GaAl$_5$PAs$_5$ (space group #146), neutral V$_\text{Al}$ center (site 3 of 3), 24-atom cell, from the pure elements; MACE-MPA-0+D3(BJ) (machine-learned potential); defect formation enthalpy ΔH$_f$ 3.81 eV
Li2HfCl6 (space group R-3); vdW-DF2 (remark: doubtful: it includes the strain energy of another functional's geometry); enthalpy of formation -2.13 eV atom⁻¹
cubic indium digermanate, Ru$_\text{Ge}$ center, 1 in 8; DFT (PBEsol) (remark: doubtful: differences from other cells or methods may come from unequal k-meshes, smearings or other settings); maximum site-projected spin moment 1.192 μB
CaY$_2$Cu intermetallic (space group #123), neutral Y$_\text{i}$ center, 32-atom cell, from the pure elements; hybrid DFT (HSE06) (remark: doubtful: it includes the strain energy of another functional's geometry); defect formation enthalpy ΔH$_f$ 2.34 eV
Zr2CoGe2 (space group C2/m), (010) surface, 3.9 Å film; hybrid DFT (HSE06); computed bandgap 0.00 eV
dicalcium nitride hydride(001) (space group #227), 12.5 Å film; HSE12s; ionization potential 3.49 eV
rutile nickel difluoride, Cu$_\text{Ni}$ center, 1 in 8; DFT (r2SCAN); cell parameter a 4.629 angstrom; cell parameter along the c axis 3.087 angstrom; average bond length at the dopant site (6 nearest neighbors) 2.026 angstrom; relative change in mean atomic volume -0.042 %
indium monobismuthide (space group #87); hybrid DFT (HSE06); density of states within about 0.4 eV of the Fermi energy 0.463 states/eV per atom
titanium telluride (Ti$_2$Te$_3$) (space group #12), (100) surface, 12.0 Å film; hybrid DFT (HSE06) (remark: doubtful); computed bandgap 0.43 eV
Cs$_2$Po$_5$ (space group #12); DFT (r2SCAN); enthalpy of formation -0.62 eV atom⁻¹
CaMg$_8$Al$_4$ intermetallic (space group #12), neutral Mg$_\text{Al}$ center, 26-atom cell; MS-B86bl; density of states within about 0.4 eV of the Fermi energy 0.385 states/eV per atom
ScPd$_5$Ag$_2$ intermetallic, (100) surface slab, about 8 Å thick ({110} on the underlying tetragonal axes), with Cu for the outermost Ag; DFT (PBEsol); work function Φ 4.66 eV
CsMg2Zn2As3 (space group P-4m2), Sr substituting for Cs, 1 in 4; MACE-MPA-0 (machine-learned potential); substitutional energy -0.21 eV
Sc$_2$PdCu intermetallic (space group #225), neutral V$_\text{Cu}$ center, 32-atom cell; DFT (r2SCAN); average displacement of first-nearest-neighbor atoms away from the defect site -0.022 angstrom; maximum host-atom displacement 0.033 angstrom
zircon-type scandium orthoarsenate; DFT (LDA); volume 11.2 Å³ per atom
SrPdSb, (11-20) film, about 9 Å thick (on the ordered crystal's own axes), with Bi for the outermost Sb; DFT (r2SCAN); computed bandgap 0.00 eV